Computed values

compound  symmetry  functional  result
MgRh2SnO6  R3  r²SCAN  number of electrons in occupied 2p states per O atom 5.0; occupied O 2p band center relative to the valence band maximum -4.13 eV
K2Hf(PO4)2  P-3, no. 147  r²SCAN  Pugh's ductility index (B/G) 1.71; longitudinal acoustic velocity 4.69 km s⁻¹; S-wave velocity VS 2.69 km s⁻¹; mean acoustic wave velocity 2.99 km s⁻¹; TD 353 K; amorphous limit of the lattice thermal conductivity 0.88 W/m-K